formula	symmetry	theory	bulk modulus [GPa]
LiNi2F5	Cmcm, orthorhombic	r2SCAN meta-GGA	74